LaAu4AgGa2 in R-3m
functional: r2SCAN meta-GGA
lattice constant a: 4.448 Å
length of lattice vector c: 28.12 Å

Ir-Rh compound IrRh3 in No. 139, (100) slab, 3.8 Å film
functional: r2SCAN meta-GGA
surface formation energy: 2.72 J m-2

Ge2N2O in Cmc21, P substituting for N, 12.5% P
functional: DD-r²SCANH
computed maximum bandgap in the neighbourhood of the Fermi energy: 4.935 eV
computed energy gap between occupied and unoccupied states: 4.935 eV

Mn3Rh2Se8 (manganese rhodium selenide) in No. 12
functional: HSE06 hybrid DFT
remark: not the ground state
max. atomic spin moment ms: 4.569 μ_B

Y3Sc2Al2N7 (yttrium scandium aluminum nitride) in No. 12, O(N) defect (next to 3 Al and 3 Y), 1 in 21
functional: r2SCAN meta-GGA
remark: doubtful: it includes the strain energy of another functional's geometry
substitution energy E_sub: -2.95 eV

K2TiWN4 in I-4, neutral Cu interstitial, 40-atom cell, from the pure elements
functional: PET-OMat-S (machine-learned potential)
formation energy E_f: 1.56 eV

NaBiZr2O6 in C2/m, neutral Na interstitial, 30-atom cell
functional: r²SCAN+D3(BJ)-ATM
net spin magnetisation per cell: 1 μ_B
max. atomic spin moment ms: 0.154 μ_B

Zr4Mo4CN7 in No. 6, neutral N(i) defect, 32-atom cell
functional: r²SCAN+rVV10
near-Fermi-level density of states (DOS, window half-width ≈ 0.4 eV): 0.331 states/eV per atom

GaAlAsSb in No. 156, Bi(Sb) defect (next to 4 Ga), 1 in 9
functional: DFT (PBEsol)
substitution energy E_sub: 0.46 eV

Ga2Al2NP3 in No. 160, (11-20) slab, 7.3 Å film
functional: HISS
computed Eg: 2.63 eV

SrScAgSeTe2 in No. 63, neutral Ag(Se) defect, 36-atom cell
functional: BLYP
computed maximum bandgap in the neighbourhood of the Fermi energy: 0.970 eV
computed energy gap between occupied and unoccupied states: 0.000 eV

MgSnGe2O6 in No. 15, (001) slab, 10.7 Å film
functional: HISS
conduction band minimum below the vacuum level: 2.68 eV